DFT results

Calculations on the point defect Zn_i in θ-Al2O3 (most stable configuration on the diffusion path) with PBEsol (remark: a rival form or path lies close; not checked against measurements) yield a minimum principal component of the elastic dipole tensor for q = 0 (positive = expansive) of 16.2 eV, a median of the three elastic dipole tensor eigenvalues for the defect with charge 0 (positive when the crystal tends to expand) of 19.4 eV and an elastic dipole tensor, max. principal value (q = 0, > 0 for expansion) of 25.5 eV.
With r2SCAN, we obtain for the point defect Va_Te in sphalerite-type CdTe (charge-state-specific ground-state geometry) (remark: not checked against measurements) a minimum principal component of the elastic dipole tensor for q = 0 (positive = expansive) of -9.8 eV, a median of the three elastic dipole tensor eigenvalues for the defect with charge 0 (positive when the crystal tends to expand) of -4.9 eV and an elastic dipole tensor, max. principal value (q = 0, > 0 for expansion) of -4.0 eV.
With r2SCAN, we obtain for Y_Ca-Va_Ca in cubic CaF2 (charge-state-specific ground-state geometry) (remark: the supercell may bias an open shell's anisotropy; not checked against measurements) a minimum principal component of the elastic dipole tensor for q = 0 (positive = expansive) of -1.0 eV, a median of the three elastic dipole tensor eigenvalues for the defect with charge 0 (positive when the crystal tends to expand) of 4.5 eV and an elastic dipole tensor, max. principal value (q = 0, > 0 for expansion) of 4.7 eV.
Calculations on B_Al-Y_Al in 2H-AlN (charge-state-specific ground-state geometry) with HSE06 (remark: not checked against measurements) yield a lowest principal value of the force dipole tensor at defect charge q = +1, Fermi level at the top of the valence band (positive when it dilates the crystal) of 3.6 eV, a middle of the three eigenvalues of the elastic dipole P, charge state q = +1, Fermi level pinned at the VBM, P > 0 for expansion of 11.3 eV and an elastic dipole tensor, max. principal value (q = +1, EF at VBM, > 0 for expansion) of 17.6 eV.
Calculations on N_O-Va_La in rhombohedral LaAlO3 (R-3c, #167) (charge-state-specific ground-state geometry) with DD-r2SCAN (remark: rough, as the host's stress is far from linear; the supercell may bias an open shell's anisotropy; not checked against measurements) yield a lowest principal value of the force dipole tensor at defect charge q = +1, Fermi level at the top of the valence band (positive when it dilates the crystal) of -1.5 eV, a middle of the three eigenvalues of the elastic dipole P, charge state q = +1, Fermi level pinned at the VBM, P > 0 for expansion of 5.0 eV and an elastic dipole tensor, max. principal value (q = +1, EF at VBM, > 0 for expansion) of 8.7 eV.
Calculations on Be_C-O_C in C (Fd-3m, #227) (charge-state-specific ground-state geometry) with HSE06 yield a minimum principal component of the elastic dipole tensor for q = 0 (positive = expansive) of 7.5 eV, a median of the three elastic dipole tensor eigenvalues for the defect with charge 0 (positive when the crystal tends to expand) of 13.8 eV and an elastic dipole tensor, max. principal value (q = 0, > 0 for expansion) of 13.8 eV.
Calculations on Nb on Zr's site next to Y on Zr's site in monoclinic ZrO2 (P21/c) (in its lowest form at each charge) with HSEsol (remark: the supercell may bias an open shell's anisotropy; not checked against measurements) yield a lowest principal value of the force dipole tensor at defect charge q = +1, Fermi level at the top of the valence band (positive when it dilates the crystal) of 0.2 eV, a middle of the three eigenvalues of the elastic dipole P, charge state q = +1, Fermi level pinned at the VBM, P > 0 for expansion of 1.9 eV and an elastic dipole tensor, max. principal value (q = +1, EF at VBM, > 0 for expansion) of 3.7 eV.
Calculations on Nb on Hf's site next to Si on Hf's site in monoclinic HfO2 (P21/c) (in its lowest form at each charge) with DD-r2SCAN (remark: the supercell may bias an open shell's anisotropy; not checked against measurements) yield a lowest principal value of the force dipole tensor at defect charge q = -1, Fermi level at the top of the valence band (positive when it dilates the crystal) of -20.6 eV, a middle of the three eigenvalues of the elastic dipole P, charge state q = -1, Fermi level pinned at the VBM, P > 0 for expansion of -4.7 eV and an elastic dipole tensor, max. principal value (q = -1, EF at VBM, > 0 for expansion) of 3.5 eV.
With DD-r2SCAN, we obtain for the point defect Pt_Zn in wurtzite ZnO (P6_3mc, #186) (charge-state-specific ground-state geometry) (remark: not checked against measurements) a lowest principal value of the force dipole tensor at defect charge q = +1, Fermi level at the top of the valence band (positive when it dilates the crystal) of 3.0 eV, a middle of the three eigenvalues of the elastic dipole P, charge state q = +1, Fermi level pinned at the VBM, P > 0 for expansion of 6.6 eV and an elastic dipole tensor, max. principal value (q = +1, EF at VBM, > 0 for expansion) of 16.3 eV.
With DD-r2SCAN, we obtain for Ta_Sn-Va_Sn in cassiterite (SnO2) (charge-state-specific ground-state geometry) (remark: not checked against measurements) a lowest principal value of the force dipole tensor at defect charge q = -3, Fermi level at the top of the valence band (positive when it dilates the crystal) of 5.6 eV, a middle of the three eigenvalues of the elastic dipole P, charge state q = -3, Fermi level pinned at the VBM, P > 0 for expansion of 10.6 eV and an elastic dipole tensor, max. principal value (q = -3, EF at VBM, > 0 for expansion) of 13.0 eV.
With DD-r2SCAN, we obtain for the point defect Ti_Ge in α-quartz GeO2 (charge-state-specific ground-state geometry) (remark: not checked against measurements) a minimum principal component of the elastic dipole tensor for q = 0 (positive = expansive) of 1.3 eV, a median of the three elastic dipole tensor eigenvalues for the defect with charge 0 (positive when the crystal tends to expand) of 2.4 eV and an elastic dipole tensor, max. principal value (q = 0, > 0 for expansion) of 3.9 eV.
Calculations on Hf_La-Va_O in hexagonal La2O3 (P-3m1, #164) (charge-state-specific ground-state geometry) with r2SCAN (remark: the supercell may bias an open shell's anisotropy; not checked against measurements) yield a lowest principal value of the force dipole tensor at defect charge q = +2, Fermi level at the top of the valence band (positive when it dilates the crystal) of -14.0 eV, a middle of the three eigenvalues of the elastic dipole P, charge state q = +2, Fermi level pinned at the VBM, P > 0 for expansion of -13.9 eV and an elastic dipole tensor, max. principal value (q = +2, EF at VBM, > 0 for expansion) of -0.9 eV.
With DD-r2SCAN, we obtain for the point defect Ni_Ge in diamond-cubic Ge (charge-state-specific ground-state geometry) (remark: the spin is unsure) a minimum principal component of the elastic dipole tensor for q = 0 (positive = expansive) of -7.1 eV, a median of the three elastic dipole tensor eigenvalues for the defect with charge 0 (positive when the crystal tends to expand) of -1.5 eV and an elastic dipole tensor, max. principal value (q = 0, > 0 for expansion) of -1.5 eV.
Calculations on Au on Co's site next to a vacancy of Co in hcp Co (P63/mmc) (in the lowest form on its migration path) with PBEsol (remark: a rival form or path lies close; the same calculation in RPBE missed its lab check) yield a minimum principal component of the elastic dipole tensor (positive = expansive) of 2.7 eV, an intermediate eigenvalue of the elastic dipole tensor (positive for lattice expansion) of 5.3 eV and a maximum eigenvalue of the elastic dipole tensor Pij (positive = expansive) of 7.8 eV.
Calculations on As_B-As_B in cubic BAs (F-43m, #216) (charge-state-specific ground-state geometry) with HSEsol (remark: not checked against measurements) yield a lowest principal value of the force dipole tensor at defect charge q = +1, Fermi level at the top of the valence band (positive when it dilates the crystal) of 21.0 eV, a middle of the three eigenvalues of the elastic dipole P, charge state q = +1, Fermi level pinned at the VBM, P > 0 for expansion of 32.4 eV and an elastic dipole tensor, max. principal value (q = +1, EF at VBM, > 0 for expansion) of 38.1 eV.
With HSE06, we obtain for Ca_Ga-Li_i in monoclinic Ga2O3 (charge-state-specific ground-state geometry) (remark: the supercell may bias an open shell's anisotropy; not checked against measurements) a lowest principal value of the force dipole tensor at defect charge q = +1, Fermi level at the top of the valence band (positive when it dilates the crystal) of 12.7 eV, a middle of the three eigenvalues of the elastic dipole P, charge state q = +1, Fermi level pinned at the VBM, P > 0 for expansion of 22.3 eV and an elastic dipole tensor, max. principal value (q = +1, EF at VBM, > 0 for expansion) of 27.6 eV.
With HSEsol, we obtain for Va_Si-H_i in low quartz (SiO2) (charge-state-specific ground-state geometry) (remark: the supercell may bias an open shell's anisotropy; depends on the cell's size; not checked against measurements) a lowest principal value of the force dipole tensor at defect charge q = +1, Fermi level at the top of the valence band (positive when it dilates the crystal) of -24.1 eV, a middle of the three eigenvalues of the elastic dipole P, charge state q = +1, Fermi level pinned at the VBM, P > 0 for expansion of 1.8 eV and an elastic dipole tensor, max. principal value (q = +1, EF at VBM, > 0 for expansion) of 12.6 eV.
Calculations on La_Zr-N_O in zircon (ZrSiO4) (charge-state-specific ground-state geometry) with HSE06 (remark: the pair may not be bound; the supercell may bias an open shell's anisotropy; not checked against measurements) yield a lowest principal value of the force dipole tensor at defect charge q = -1, Fermi level at the top of the valence band (positive when it dilates the crystal) of 25.6 eV, a middle of the three eigenvalues of the elastic dipole P, charge state q = -1, Fermi level pinned at the VBM, P > 0 for expansion of 28.0 eV and an elastic dipole tensor, max. principal value (q = -1, EF at VBM, > 0 for expansion) of 30.4 eV.
Calculations on Ti_Si-N_i in 4H-SiC (charge-state-specific ground-state geometry) with DD-r2SCAN (remark: not checked against measurements) yield a minimum principal component of the elastic dipole tensor for q = 0 (positive = expansive) of 9.0 eV, a median of the three elastic dipole tensor eigenvalues for the defect with charge 0 (positive when the crystal tends to expand) of 18.6 eV and an elastic dipole tensor, max. principal value (q = 0, > 0 for expansion) of 38.0 eV.
With HSE06, we obtain for Zn on Si's site next to interstitial H in diamond cubic Si (Fd-3m) (in its lowest form at each charge) a lowest principal value of the force dipole tensor at defect charge q = -1, Fermi level at the top of the valence band (positive when it dilates the crystal) of 4.6 eV, a middle of the three eigenvalues of the elastic dipole P, charge state q = -1, Fermi level pinned at the VBM, P > 0 for expansion of 6.4 eV and an elastic dipole tensor, max. principal value (q = -1, EF at VBM, > 0 for expansion) of 7.1 eV.
Calculations on C on O's site next to Sc on Hf's site in HfZrO4 (Pc) (an ordered alloy, in its lowest form at each charge) with HSE06 (remark: the pair may not be bound; not checked against measurements) yield a lowest principal value of the force dipole tensor at defect charge q = -3, Fermi level at the top of the valence band (positive when it dilates the crystal) of 5.8 eV, a middle of the three eigenvalues of the elastic dipole P, charge state q = -3, Fermi level pinned at the VBM, P > 0 for expansion of 19.1 eV and an elastic dipole tensor, max. principal value (q = -3, EF at VBM, > 0 for expansion) of 20.2 eV.
Calculations on Zn on Ga's site next to interstitial H in zinc-blende GaAs (F-43m) (in its lowest form at each charge) with DD-r2SCAN yield a minimum principal component of the elastic dipole tensor for q = 0 (positive = expansive) of 4.0 eV, a median of the three elastic dipole tensor eigenvalues for the defect with charge 0 (positive when the crystal tends to expand) of 4.0 eV and an elastic dipole tensor, max. principal value (q = 0, > 0 for expansion) of 5.8 eV.
With DD-r2SCAN, we obtain for As_N-Ga_i in wurtzite GaN (P6_3mc, #186) (charge-state-specific ground-state geometry) (remark: not checked against measurements) a lowest principal value of the force dipole tensor at defect charge q = +3, Fermi level at the top of the valence band (positive when it dilates the crystal) of 34.4 eV, a middle of the three eigenvalues of the elastic dipole P, charge state q = +3, Fermi level pinned at the VBM, P > 0 for expansion of 42.8 eV and an elastic dipole tensor, max. principal value (q = +3, EF at VBM, > 0 for expansion) of 43.3 eV.
Calculations on C_Si-C_Si in beta-Si3N4 (charge-state-specific ground-state geometry) with DD-r2SCAN (remark: not checked against measurements) yield a lowest principal value of the force dipole tensor at defect charge q = -2, Fermi level at the top of the valence band (positive when it dilates the crystal) of -27.5 eV, a middle of the three eigenvalues of the elastic dipole P, charge state q = -2, Fermi level pinned at the VBM, P > 0 for expansion of -9.7 eV and an elastic dipole tensor, max. principal value (q = -2, EF at VBM, > 0 for expansion) of 0.4 eV.